crystal & functional & static dielectric constant ε$_{s}$ & E$_{bind}$(H$_{2}$O) [kJ mol⁻¹] & mass density [g/cm^3] \\
\hline
SiO$_{2}$ in the Theta-1 (TON) structure with 1 NH groups at bridging sites & PBE-D4 & 3.68 & 47.8 & 1.98 \\